amorphous In-Zn oxide (In:Zn = 5:1), O atom (bonded to 3 In and 1 Zn at 2.14 to 2.22 Å), defect-free, quenched sample 2 by LAK on r2SCAN geometries (remark: such values missed their lab check; a learned potential made the glass) -> ¹⁷O NMR quadrupolar coupling parameter C_Q 1.75 MHz
a 2-atom Ti cluster on TiN(111), with a full layer of F in the places of the next N, lowest form found, including any reaction with the surface by r2SCAN+rVV10 (remark: this method missed its lab check; it reacts with the surface, and a lower structure may well be missing; an idealized termination) -> energy per atom to break the cluster up completely into isolated adatoms on the surface 0.81 eV, E/atom above the bulk metal 1.55 eV, average binding energy per atom of the supported cluster, free-atom reference (positive = bound) 3.33 eV
clean Ir(111) surface, O atom (in OH; bonded to H, and to 2 Ir of the surface) of the adsorbed product of the step H2O → OH* + H* (H2O dissociates at a bond to H), adsorbed at an areal density of 0.98/nm² by r2SCAN on r2SCAN+rVV10 geometries (remark: the product may have lower forms) -> O Bader charge (ground state) -1.08 e, Bader charge on core-ionised O, counting the hole's positive charge -0.80 e, screening electrons gained by the adsorbate with the core hole (Bader count, which overstates charge transfer) 0.59
OH-terminated amorphous InGaZnO₄ (6.9 OH nm⁻²), B atom (in B2H5; bonded to 3 H and B, and to O of the surface) of reacted B2H6 (split into B2H5 (on O) and H (on Ga)), adsorbed at an areal density of 0.86/nm² by r2SCAN ΔSCF on r2SCAN+rVV10 geometries (remark: not checked against measurements; one small patch, and a learned potential made the glass; the surface is metastable, as it has a lower form; other products may be lower) -> B 1s binding energy shift relative to B bonded to 4 H and B in gas-phase B₂H₆ -0.17 eV, initial-state B 1s binding energy shift with respect to B bound to 4 H and another B in gaseous B₂H₆ 1.19 eV, B 1s final-state shift vs. B with 4 H and one B as nearest neighbors in B₂H₆ vapor -1.36 eV
CF₃COOH precursor or reactant on a dried a-SiO₂ film surface with strained, exposed Si and 1.4 free OH/nm², non-dissociative adsorption, θ = 0.69 nm⁻² by r2SCAN+rVV10 (remark: one small patch, and a learned potential made the glass; the surface is metastable, as it has a lower form; at best metastable, as a reacted form is lower in r2SCAN+rVV10) -> adsorbate charge state from Bader charge analysis (net charge, electron gain negative) -0.03 e, adsorption-induced vacuum level shift -0.71 eV
HF-assisted hydrolysis of the Si–Cl bond in SiCl₃-Cl in aqueous solution, microsolvated by 3 extra waters, 1 mol/L etchant, associative route by ωB97M-V/SMD//B3LYP-D4 (remark: this method missed its lab check) -> ΔE_elec of the reactant complex vs. separated reactants -16.5 kJ mol⁻¹, electronic energy of the first saddle point (Si–F bond making with H transfer) relative to the separated-reactant asymptote -2.0 kJ mol⁻¹, electronic energy of adduct IM1 with respect to the separated reactants -60.8 kJ mol⁻¹, electronic energy of TS2 (Si–O bond formation) relative to separated reactants -42.6 kJ mol⁻¹, E_el(INT2, adduct) − E_el(separated reactants) -73.4 kJ mol⁻¹, electronic energy of the third transition state relative to the separated reactants (Si-F breaks and 2 H transfers) -10.3 kJ/mol
Mo substituting for Cu at the (101)[010] symmetric tilt grain boundary in θ-CuAl₂, GB solute coverage = 1.08 atoms nm⁻² by r2SCAN (remark: not checked against measurements; a lower structure of the clean boundary exists; the functionals disagree on the sign) -> ΔE_seg, most stable site, referenced to the like site in bulk CuAl₂ (negative for binding) -0.26 eV
transfer of the cyclo-C(CH₂)CHCHCHCH ligand from the Ru adatom of Ru(cyclo-C(CH₂)CHCHCHCH)* to the Ru(0001) surface by rev-vdW-DF2 (remark: this method puts whole depositions too far uphill) -> reaction energy for separately adsorbed reactants and products -0.51 eV
gas-phase ion-pair formation e⁻ + SiH2(OMe) → SiH(OMe)⁺ + H⁻ + e⁻ by PBE0-D3(BJ)//ωB97X-D3(BJ) (remark: not checked against measurements) -> minimum energy thermochemically required for the reaction at 0 K 10.10 eV
an adatom of Pt on free-standing monolayer InSe by r2SCAN+rVV10 (remark: not checked against measurements) -> ΔH_f(q = 0) vs fcc Pt 1.81 eV
bulk Ge (Fd-3m) containing Te_Ge defects at a site fraction of 0.463% (2.0×10²⁰ cm⁻³), neutral dopants in a periodic supercell, undoped r2SCAN lattice parameters, without SOC, CBM taken at L by r2SCAN (remark: not checked against measurements; the band edge that is followed isn't the host's outermost in this method; its carriers are neither clearly free nor bound) -> theoretical doped-minus-undoped band gap difference using the host-like band edges -0.021 eV
monoclinic Ga₂O₃, Ge(Ga), 4i Wyckoff site, 4 O neighbours, mean distance 1.85 Å, chemical potentials set to the elemental phases by r2SCAN with HSE06 band edges (remark: not checked against measurements) -> formation energy with the Fermi level at midgap 0.10 eV, stable charge state q at midgap E_F 1 e
alpha-Al₂O₃, Agᵢ by DD-RSH-CAM (remark: a lower state may be missing; the guest may have taken a host atom's site; the carriers may be the host's own; less sure for a partly filled d or f shell; a charge may not be stable; the host's gap may be too wide; this method missed its lab check) -> transition level (4+/3+) above E_v 0.88 eV, transition level (4+/3+) below E_c 9.10 eV
gaseous [NiI2]2 by ωB97M-V//PBE0-D3(BJ) (remark: spin-contaminated; a ground state's spin is unsure) -> spin multiplicity of the lowest-energy spin state 1
gallium nitride GaN, O(N)-Ge(Ga) associate, lowest-energy structure taken separately for each charge by DD-r2SCAN (remark: not checked against measurements) -> relaxation volume in charge state 0 4.3 Å^3, biaxial strain coefficient of the formation energy, (001) plane, tensile strain positive, charge state q = 0 -128 meV/%, rate of change of the formation energy with uniaxial-stress tensile strain along [100], q = 0, lowest value over orientations -75 meV/%, strain derivative of the defect formation energy for uniaxial stress along [100] (tensile strain positive), charge state 0, maximum over defect orientations 21 meV/%
amorphous Al2O3 on amorphous SiO2, Si atom (bonded to 4 O at 1.59 to 1.65 Å; 1.9 Å into the amorphous SiO2 from the interface) in a stack by HSE06 ΔSCF (remark: atoms' shifts narrowly missed their lab check; one small model of the interface; the frozen core made Si's shifts 12% too large in test molecules) -> Si 2p XPS peak shift towards higher binding energy from the average position inside the amorphous SiO₂ -0.24 eV
Y-doped tetragonal (P42/nmc) HfO₂ with Y on 6.25% of cation sites and compensating vacancies on 1.56% of O sites, fully relaxed Hf₃₀Y₂O₆₃ supercell, one special quasi-random structure by r2SCAN+rVV10 -> effective coordination number of yttrium 7.7, d_mean(Y), bond length 2.312 Å, effective coordination number of hafnium 6.7, d_mean(Hf), bond length 2.142 Å, effective coordination number of oxygen 3.4, d_mean(O), bond length 2.150 Å
gaseous BCl3, name: boron trichloride by binary-encounter-Bethe (BEB) theory on Hartree-Fock orbitals with an ωB97M-V threshold (remark: not checked against measurements) -> total electron-impact ionization cross section Q_ion(12 eV) 0.0356 Å², total electron-impact ionization cross section Q_ion(15 eV) 0.876 Å², total electron-impact ionization cross section Q_ion(20 eV) 3.32 Å², total electron-impact ionization cross section Q_ion(30 eV) 6.86 Å², total electron-impact ionization cross section Q_ion(50 eV) 9.78 Å², total electron-impact ionization cross section Q_ion(70 eV) 10.4 Å²
Cl-transfer step from adsorbed CoCl₂ to the Co(0001) surface, CoCl₂* → CoCl* + Cl* by rev-vdW-DF2 (remark: this method puts whole depositions too far uphill) -> reaction energy for separately adsorbed reactants and products 0.04 eV
the aqueous cleavage of the Si-N bond of SiF2-NH in the ring SiF2NH(SiH2NH)2 (a cluster model of silicon nitride) by HF2⁻, 3 further explicit waters, etchant at 1 mol/L, associative path by ωB97M-V/SMD//B3LYP-D4 (remark: this method missed its lab check; the change with temperature is unreliable; ωB97M-V's Si-N barriers are far below those from measured etch rates) -> ΔG‡(80 °C, largest rise from reactants or any earlier minimum) 70.3 kJ mol⁻¹, log10 of the per-bond transition state theory rate in s⁻¹ at 80 °C in 1 M etchant 2.5
B–Nb pair (neutral atoms, isolated), lowest state found, E(AB) − E(A) − E(B) by scalar-relativistic CCSD(T) (remark: not checked against measurements) -> energy relative to the separated atoms at R = 0.9 Å 57.47 eV, energy relative to the separated atoms at R = 1 Å 34.28 eV, energy relative to the separated atoms at R = 1.1 Å 19.86 eV, energy relative to the separated atoms at R = 1.2 Å 10.99 eV, energy relative to the separated atoms at R = 1.3 Å 5.056 eV, energy relative to the separated atoms at R = 1.4 Å 1.422 eV
Te-for-S substitution in a freestanding 1T-phase SnS₂ monolayer by rev-vdW-DF2 (remark: a lower bound, as the guest's own compounds aren't counted; not checked against measurements) -> Sn-rich formation energy for charge state q = 0, with tellurium supplied from solid Te 0.17 eV, S-rich formation energy for charge state q = 0, with tellurium supplied from solid Te 0.72 eV
gas-phase DEA reaction Al(SiCl₃)Cl₂ + e⁻ → Al(SiCl₃)Cl⁻ + Cl by B2GP-PLYP-D3(BJ)//ωB97X-D3(BJ) (remark: not checked against measurements) -> minimum energy thermochemically required for the reaction at 0 K 2.26 eV
aqueous cleavage of the Si-H bond of Si(SiH3)(NH2)(OH)-H (a cluster model of silicon with nitrogen) by HF2⁻, microsolvated by 3 extra waters, 1 mol/L etchant, associative route by DLPNO-CCSD(T)/CBS//B3LYP-D4 plus ωB97M-V/SMD solvation (remark: this method missed its lab check; probably overstates the barrier, as another protonated group would leave first) -> ΔG‡(25 °C, largest rise from reactants or any earlier minimum) 80.3 kJ mol⁻¹, log10 of the per-bond transition state theory rate in s⁻¹ at 25 °C in 1 M etchant -1.3
ScF₃(100) at its fivefold site, reaction Sc* + 3 F* + 3 HBr(g) → Sc vacancy + ScBr3(g) + 3 HF(g) at a top Sc atom (originally bonded to 5 F), 1.62 nm² surface cell by RPBE//r2SCAN+rVV10 (remark: r2SCAN+rVV10 missed its lab check on which materials etch; the vacancy's form may be peculiar to r2SCAN+rVV10) -> ΔE_rxn per atom removed (overall reaction) 5.08 eV
amorphous In-Ga-Zn oxide (In:Ga:Zn = 2:1:1), Ga atom (bonded to 4 O; 3.75 Å from the defect) at an O vacancy (charge +2; the missing O was bonded to 3 In and 1 Zn; nearest metals In at 2.2 Å, In at 2.2 Å, In at 2.4 Å, Zn at 2.9 Å and In at 3.6 Å) by LAK on r2SCAN geometries (remark: such values missed their lab check; a learned potential made the glass; includes a lasting rearrangement of the glass) -> ⁷¹Ga NMR quadrupolar coupling parameter C_Q -8.6 MHz
clean Pt(111) surface, one impact of a neutral 6.8 eV Xe atom, 30° off-normal incidence, aimed along a line 0.68 Å from one top-layer Pt atom and 1.95 Å from another, substrate temperature 0 K by r2SCAN molecular dynamics (remark: one trajectory, not a mean) -> depth of the lowest point of the Xe trajectory below the topmost target atom (negative above it) -1.82 Å, closest approach d_min of the incident particle to any Pt atom 2.08 Å, largest recoil energy imparted to any one platinum atom of the target 2.94 eV
Ba-Al-Pb compound Ba₅Al₅Pb (P6̄m2, No. 187), cell and coordinates from the r²SCAN meta-GGA by r2SCAN+SOC + Boltzmann transport with a constant mean free path (remark: not checked against measurements) -> transverse Lorentz-force magnetoresistance Δρ/ρ (mean over three axes, B × MFP = 100 T nm) 1.4 %, transverse Lorentz-force magnetoresistance Δρ/ρ (mean over three axes, B × MFP = 1000 T nm) 33 %, relative resistivity change from orbital motion in a longitudinal magnetic field, averaged over three axes at Bℓ = 100 T nm 0.35 %, relative resistivity change from orbital motion in a longitudinal magnetic field, averaged over three axes at Bℓ = 1000 T nm 5.7 %
the gas-phase dissociation AsFCl⁻ → AsF + Cl⁻ by ωB97M-V//ωB97X-D3(BJ) (remark: not checked against measurements) -> ΔE_diss(0 K) 1.21 eV
bimolecular gas-phase abstraction step H + Zn(C₂H₅)₂ → Zn(C₂H₄)(C₂H₅) + H₂ by ωB97X-D3(BJ) -> entropy of the doublet transition state relative to the separated reactants at 298 K and 1 bar -86.6 J/(mol K), vibrational zero-point component of Δ‡H on the doublet PES referenced to the separated reactants -6.9 kJ mol⁻¹
first transition state in the aqueous cleavage of the Si-H bond of SiH(SiH3)2-H (a cluster model of silicon) by water (helped by HF), 3 further explicit waters, etchant at 1 mol/L, associative path; at this point: Si-O forms and H transfer by B3LYP-D4/C-PCM -> distance between the central Si and the leaving H 1.595 Å, modulus of the imaginary frequency ω_i 179 1/cm, bond-forming Si–O distance 2.031 Å, angle between the incoming and leaving groups at the reaction center 176 deg
stepped 4H-SiC(0001̄) surface with bilayer steps, H-terminated except at the reaction site, reaction SiHCl3(g) → SiCl3* + H* (dissociative adsorption) at two neighbouring atoms of a step's edge (bare Si and bare Si), 2.62 nm² surface cell by transition-state theory on HSE06-D3(BJ)//r2SCAN+rVV10 (remark: r2SCAN+rVV10 missed its lab check on barriers; a barrierless path may exist; a spin crossing wasn't calculated; a structure isn't fully relaxed; its electronic state is in doubt) -> decadic logarithm of the rate per available site in 1/s, from the gas phase over the barrier, at 1 Torr and 1600 °C 4.3